Q: What does transition-state theory with Eckart tunneling on ωB97M-V//ωB97X-D3(BJ) give for the gas-phase oxidative addition Pt(acac)2 + HCl → PtH(acac)2Cl (acac: acetylacetonate) (remark: this method missed its lab check on rates; a far lower saddle may exist; may be far slower at low pressure)?
A: The log10 of the per-collision reaction probability at 400 °C in the high-pressure limit is -25.9.

Task: estimate the rev-vdW-DF2//r2SCAN+rVV10 result for the removal of one surface atom as Au(g) on F adsorbed on clean Au(111), coverage 1.1 nm⁻² (surface unit cell of 0.87 nm²) (remark: not checked against measurements; an upper bound).
Answer: energy required for removal at the least strongly held site found, any ligands being taken from the surface 3.82 eV

Q: What does r2SCAN+rVV10 give for a C atom (in C3H7O; bonded to H, O and 2 C) of the adsorbed product of the step Ti(OiPr)4 → Ti(OiPr)3* + OiPr* on clean anatase TiO2(101) (coverage = 0.86/nm2) (remark: the product may have lower forms)?
A: The length of the C–H bond is 1.10 angstrom, the length of the C–O bond is 1.42 angstrom, the r(C-C) is 1.52 angstrom and the z − z(top heavy atom of the adsorbate-free surface) is 2.2 angstrom.

Q: What does LDA give for polar orthorhombic (Pca21) ZrO2 with In on 6.25% of the cation sites and compensating vacancies on 1.56% of the O sites ((111)-oriented film at 0% biaxial strain, single Zr30In2O63 special quasirandom structure, lowest unconstrained polarization-switching path found for 32 formula units) (remark: not checked against measurements)?
A: The switching barrier Eb is 23.8 meV per formula unit.

Task: estimate the rev-vdW-DF2 result for SiCl3CH3(ads) → CH3(ads) + SiCl3(ads) on Co(0001) (remark: not checked against measurements).
Answer: reaction energy with each species adsorbed separately -0.78 eV

Task: estimate the PBEsol result for orthorhombic Hf0.5Zr0.5O2 (Pbcn, nonpolar) doped with 3.12 cation% Sc and 1.56 anion% H (fully relaxed Zr16Hf15ScO63H supercell, one special quasi-random structure) (remark: not checked against measurements).
Answer: shortest cell edge in the pseudocubic setting 4.949 angstrom, intermediate pseudocubic lattice parameter 5.196 angstrom and longest edge of the pseudocubic cell 5.685 angstrom

Q: What does HSE06 on r2SCAN geometries give for a Ga atom (bonded to 4 O; to 5 O without the defect; 2.28 Å from the defect) at an O vacancy holding two H (charge +2; as one H on metal and a hydroxyl; the missing O was bonded to 2 In and 2 Ga; nearest metals Ga at 2.0 Å, In at 2.3 Å, Ga at 2.3 Å, In at 3.0 Å and In at 3.3 Å) in In-Ga-O in the amorphous phase (In:Ga at. ratio 1:1) (remark: such values missed their lab check; a learned potential made the glass; the sign means little, as η is near 1)?
A: The ⁷¹Ga quadrupole coupling C_Q (eQV_zz/h) is -18.4 MHz.

Task: estimate the r2SCAN+rVV10 result for a C atom (bonded to 3 H and In; C-In 2.17 Å) of intact adsorbed InMe3 on clean GaN(10-10) (coverage = 1.01/nm2) (remark: at best metastable, as a reacted form is lower).
Answer: length of the C–H bond 1.09 angstrom and z − z(top heavy atom of the adsorbate-free surface) 3.3 angstrom